trigonal Al4 Hf2 Os1 Ru5 (P$\bar{3}$m1, no. 164); r2SCAN meta-GGA; compression modulus 216 GPa
cubic In2 Se4 Zn1 (Fd$\bar{3}$m, no. 227); r2SCAN meta-GGA; compression modulus 64 GPa